We ran r²SCAN on NbCs2Cl4I2 (I4/mmm) and found that its a is 7.870 angstrom, its unit-cell edge length c is 10.43 angstrom, its crystallographic density D_x is 3.880 g/cm^3, its avg. NN distance r_NN is 2.820 angstrom and its shortest interatomic contact is 2.417 angstrom.
We ran PBEsol on MnFePd2PtNi3 (Pmmm) and found that its magnetic moment per atom is 1.2 μB/atom.
When a vanadium substitutional on Ti in LiNbO3-type TiZnO3 (1 out of 8) is calculated with HSE06 (remark: doubtful), the calculated largest spacing between adjacent energy levels near the Fermi level is 2.764 eV. Measurements on undoped TiZnO3 (R-3) find a band gap of 3.1 eV.
We ran BEEF-vdW on a (100) surface slab of Ga2Mo2Hf (≈10-Å-thick layer with the outermost Ga substituted by Sn, indices in the ordered crystal's lattice basis) and found that its vacuum work function is 4.6 eV.